{"compound": "α-cristobalite SiO2(101) with 4.9 single silanols per nm²", "system": "etch step (*O)3Si(OH) + HF(g) + NH3(g) → (*O)3SiF + H2O(g) + NH3(g) (HF replacing OH, with NH3 as the proton's relay), 1.63 nm² cell", "method": "r²SCAN+rVV10", "remark": "not checked against measurements; a proton is already shared or passed in the adsorbed state; other bonds change too", "E_coads of both molecules before reaction (negative if bound) [eV]": -1.86}
{"compound": "β-Si3N4(0001) with a mixed termination of 6.0 NH2 nm⁻² and 6.0 NH nm⁻²", "system": "etch step (*N)Si(OH)3 + H2O(g) + H2O(g) → *NH + H2O(g) + Si(OH)4(g) (H2O breaking the last Si-N back bond, with a second H2O as the proton's relay; once the site has reacted with 2 H2O), cell area 1.50 nm²", "method": "HSE06-D3(BJ)//r²SCAN+rVV10 with a CCSD(T) cluster correction", "remark": "not checked against measurements", "E_coads (both molecules before reaction, negative when bound) [eV]": -1.11, "reaction energy ΔE_r (free reactants → free products) [eV]": -0.01, "energy of reaction from infinitely separated reactants to surface-bound products prior to desorption [eV]": -1.46, "total desorption energy of the two gaseous products [eV]": 1.45}